Y4Co2Pt2BC (No. 139) by r2SCAN meta-GGA (remark: doubtful: the cell and its end members may not have kept one structure) → energy of mixing ΔE_mix (reference states: Y2CoPtC and Y2CoPtB, both in space group P4/mmm) 2.331 meV atom⁻¹